Q: What does r2SCAN meta-GGA give for La$_{2}$Pb$_{2}$O$_{7}$ (Fd-3m)?
A: The D$_{calc}$ is 7.99 g/cm3, the formation energy ΔE$_{cp}$ relative to the most competing phases is -109 meV atom⁻¹ and the cohesive energy E$_{c}$ is 5.34 eV atom⁻¹.

Task: estimate the r2SCAN meta-GGA result for CuSbTe (P-3m1).
Answer: D$_{calc}$ 6.14 g/cm3, cohesive energy E$_{c}$ 2.95 eV atom⁻¹ and N(E$_{F}$) 0.254 per eV per atom

Q: What does r2SCAN meta-GGA give for Sr12Al14O33 (P1)?
A: The D$_{calc}$ is 3.45 g/cm3, the formation energy ΔE$_{cp}$ relative to the most competing phases is 13 meV atom⁻¹ and the cohesive energy E$_{c}$ is 6.07 eV atom⁻¹.

In the lab, Ti2N (P42/mnm) shows a density of 4.91 g/cm³ (X-ray density).
Task: estimate the r2SCAN meta-GGA result for Ti2N (P-3m1).
Answer: D$_{calc}$ 4.93 g/cm3, cohesive energy E$_{c}$ 6.15 eV atom⁻¹ and N(E$_{F}$) 0.754 per eV per atom

Q: What does r2SCAN+U give for BaNiF6 (R-3m)?
A: The D$_{calc}$ is 4.78 g/cm3 and the formation energy ΔE$_{cp}$ relative to the most competing phases is -99 meV atom⁻¹.

Task: estimate the r2SCAN+rVV10 result for Cs5Na4Te4 (I4/mmm).
Answer: D$_{calc}$ 3.73 g/cm3, formation energy ΔE$_{cp}$ relative to the most competing phases 22 meV atom⁻¹, cohesive energy E$_{c}$ 2.55 eV atom⁻¹ and N(E$_{F}$) 0.13 per eV per atom

Q: What does r2SCAN meta-GGA give for Cd2B2O5 (P-1)?
A: The D$_{calc}$ is 5.14 g/cm3, the formation energy ΔE$_{cp}$ relative to the most competing phases is -3 meV atom⁻¹ and the cohesive energy E$_{c}$ is 5.25 eV atom⁻¹.

Experimentally, Zr3N4 (I-43d) has a density of 7.15 g/cm³ (cubic (c-Zr3N4)).
Task: estimate the r2SCAN meta-GGA result for Th3P4-type zirconium(IV) nitride.
Answer: D$_{calc}$ 7.04 g/cm3, formation energy ΔE$_{cp}$ relative to the most competing phases 61 meV atom⁻¹ and cohesive energy E$_{c}$ 6.92 eV atom⁻¹

Task: estimate the r2SCAN+rVV10 result for CdPb$_{2}$S$_{3}$ (P2$_{1}$/m).
Answer: D$_{calc}$ 7.17 g/cm3, formation energy ΔE$_{cp}$ relative to the most competing phases 29 meV atom⁻¹ and cohesive energy E$_{c}$ 3.47 eV atom⁻¹

Task: estimate the r2SCAN meta-GGA result for K$_{2}$Ba$_{2}$O$_{6}$ (I2$_{1}$3).
Answer: D$_{calc}$ 4.42 g/cm3, formation energy ΔE$_{cp}$ relative to the most competing phases 53 meV atom⁻¹ and cohesive energy E$_{c}$ 3.95 eV atom⁻¹

Task: estimate the r2SCAN meta-GGA result for Sn$_{4}$Mn$_{4}$Nd$_{3}$ (Immm).
Answer: D$_{calc}$ 7.16 g/cm3, formation energy ΔE$_{cp}$ relative to the most competing phases -19 meV atom⁻¹ and N(E$_{F}$) 0.52 per eV per atom

Task: estimate the r2SCAN meta-GGA result for FeSc$_{3}$C$_{4}$ (Immm) (non-spin-polarized).
Answer: D$_{calc}$ 4.49 g/cm3, cohesive energy E$_{c}$ 6.38 eV atom⁻¹ and N(E$_{F}$) 0.387 per eV per atom